First-principles data

## zinc-doped GaAs with a dopant concentration of 10^19.35 cm⁻³, annealed at 450 °C after growth at 625 °C, an anion share of 1 and a hydrogen partial pressure of 10^−2 bar
VASP (PBEsol) results
remark: in holes, at the solubility limit
log10 doping limit (cm⁻³): 20.46

## chalcopyrite AgAlS2 in #122
HSE06 results
calculated Eg (direct): 3.17 eV
experiment: band gap 3.13 eV (chalcopyrite)

## Sr2ZnO2Cl2 in #139, gap: HSE06, wavelength: 589, thickness: 500
r2SCAN with independent particles and HSE06's gap, at 589 nm results
real part of the refractive index at 589 nm (provided the direct gap exceeds the photon energy): 1.88
optical birefringence at λ = 589 nm (provided ħω is below the direct bandgap): 0.015

## WS2 grown at 600 °C (anion share 0.1) with As at a doping level of 10^18 cm⁻³
VASP (PBEsol with hybrid band edges) results
log₁₀ of the valence-band hole concentration in cm⁻³: 16.90
μ − μ_sat: 0.0311 eV

## VNiPt7Cu in #6
r2SCAN results
net magnetization: 0.00 μ_B/atom

## Li2PdF6 in #162
r2SCAN results
net magnetization: 0.00 μ_B/atom

## LiSr2Cu3Se4 in Pmc21
HSE06 results
calculated Eg (direct): 1.92 eV

## NdLuO2Se in #58
r2SCAN results
E_form: -3.30 eV atom⁻¹